DFT results

ZnPdF₄ (No. 109); r2SCAN meta-GGA; max. atomic moment: 1.38 Bohr magnetons; magnetization: 0.00 T; min(E_non-FM) − E_FM: -29 meV per magnetic atom
LuOF (R-3m); HSE06 hybrid DFT; theoretical band-gap energy: 6.9 eV
ZrCoBi (F-43m); r2SCAN+rVV10; net magnetic moment μ: 0.0 μ_B/atom
VO (No. 8); r2SCAN+U; D_calc: 5.53 g/cm³; energy above the convex hull of competing phases: 54 meV per atom [expt.: VO (Fm-3m): density 5.758 g/cm³]
CuNiF₄ (No. 65); r2SCAN+U; net magnetic moment μ: 0.0 μ_B/atom
KIrS₂ (No. 166); r2SCAN+rVV10; net magnetic moment μ: 0.0 μ_B/atom
La₃MgC (No. 221); r2SCAN+rVV10; average volume per atom: 29 Å³ per atom
PdHg (No. 221); r2SCAN meta-GGA; D_calc: 14.54 g/cm³; energy above the convex hull of competing phases: 16 meV per atom; cohesive energy of the solid: 2.49 eV/atom; D(E_F): 0.36 per eV per atom [expt.: PdHg (potarite, P4/mmm): density 14.88 g/cm³ (measured on natural mineral)]
TiVBe₃ (No. 123); r2SCAN meta-GGA; max. atomic moment: 0.57 Bohr magnetons; magnetization: 0.00 T; absolute value of the spin polarization at E_F: 0.0 %; min(E_non-FM) − E_FM: -5 meV per magnetic atom
Li₂BaSnS₄ (No. 121); r2SCAN+rVV10; average volume per atom: 24 Å³ per atom
AcFe2P2 (I4/mmm); r2SCAN+rVV10; D_calc: 7.52 g/cm³; energy above the convex hull of competing phases: 22 meV per atom; cohesive energy of the solid: 5.04 eV/atom; D(E_F): 0.46 per eV per atom
YMn₂B₂ (No. 139); DFT (PBE); net magnetic moment μ: 0.0 μ_B/atom
LiTiCl₄ (No. 69); r2SCAN+rVV10; D_calc: 2.54 g/cm³; energy above the convex hull of competing phases: 27 meV per atom; cohesive energy of the solid: 3.97 eV/atom
Ti₃PtB₄ (No. 187); DFT (PBE); D_calc: 7.54 g/cm³; energy above the convex hull of competing phases: 88 meV per atom; cohesive energy of the solid: 6.74 eV/atom; D(E_F): 0.58 per eV per atom
Li₂RhH₃ (No. 65); r2SCAN meta-GGA; ΔE_f: -0.4 eV/atom
NaLiHgS₂ (No. 156); r2SCAN meta-GGA; theoretical minimum direct energy gap: 1.10 eV
KYZnO₃ (No. 186); HSE06 hybrid DFT; ΔE_f: -2.4 eV/atom
BaBe₂V₂O₈ (No. 2); r2SCAN+rVV10; D_calc: 4.32 g/cm³; cohesive energy of the solid: 6.13 eV/atom
Ag₂ZnSnTe₄ (No. 121); HSE06 hybrid DFT; theoretical band-gap energy: 0.4 eV
PdRhTe₂ (No. 164); r2SCAN+rVV10; D_calc: 9.08 g/cm³; energy above the convex hull of competing phases: 165 meV per atom; cohesive energy of the solid: 4.08 eV/atom; D(E_F): 0.44 per eV per atom
Ni₃In (No. 221); r2SCAN meta-GGA; max. atomic moment: 0.36 Bohr magnetons; magnetization: 0.21 T; absolute value of the spin polarization at E_F: 65 %; min(E_non-FM) − E_FM: 25 meV per magnetic atom
Li₉Ge₂ (No. 2); r2SCAN meta-GGA; net magnetic moment μ: 0.0 μ_B/atom
TiNiGe (No. 62); HSE06 hybrid DFT; theoretical band-gap energy: 0.0 eV
Rb₂PbO₃ (No. 62); r2SCAN meta-GGA; theoretical band-gap energy: 1.9 eV
UHf₂N₄ (No. 63); r2SCAN meta-GGA; ΔE_f: -1.9 eV/atom
KLaHf2S6 (P-31m); r2SCAN meta-GGA; net magnetic moment μ: 0.0 μ_B/atom
RbTiBr₃ (No. 194); r2SCAN+rVV10; max. atomic moment: 1.44 Bohr magnetons; magnetization: 0.00 T
Cu3Au-type TiPt₃; r2SCAN meta-GGA; D_calc: 17.44 g/cm³; energy above the convex hull of competing phases: -63 meV per atom; cohesive energy of the solid: 6.35 eV/atom; D(E_F): 0.25 per eV per atom
Pb₂InTaO₆ (No. 14); r2SCAN meta-GGA; D_calc: 9.64 g/cm³; energy above the convex hull of competing phases: 29 meV per atom; cohesive energy of the solid: 5.38 eV/atom
PbGeMo2S6 (Pc); r2SCAN+rVV10; bulk modulus: 41 GPa
TiOF₂ (No. 187); r2SCAN+U; ΔE_f: -3.5 eV/atom
PdTiF8 (C2); PET-MAD, harmonic (on a structure that the potential relaxed and DFT didn't); wavenumber of the lowest-lying q = 0 optical phonon computed with an ML potential (negative for an unstable mode): 51 1/cm; highest zone-centre mode wavenumber from an ML force field neglecting LO/TO splitting: 775 1/cm; MLIP-predicted frequency of the softest cell-doubling mode (negative for an unstable mode): 45 1/cm; MLIP minimum phonon frequency ω_min (negative if imaginary, otherwise 0): 0 1/cm; upper limit of the phonon spectrum predicted by an ML potential: 805 1/cm; first moment of the normalised phonon DOS from a machine-learned potential: 319 1/cm